Calculated properties

gaseous BeS⁻, doublet, anion of: beryllium monosulfide / ωB97X-D3(BJ) / Hirshfeld charge on Be: -0.22 e / Hirshfeld charge on S: -0.78 e / Hirshfeld spin population ρ_spin(Be): 0.94 / Hirshfeld spin population ρ_spin(S): 0.07
gaseous BeI⁻, singlet, anion of: beryllium monoiodide / ωB97X-D3(BJ) / Hirshfeld charge on Be: -0.48 e / Hirshfeld charge on I: -0.52 e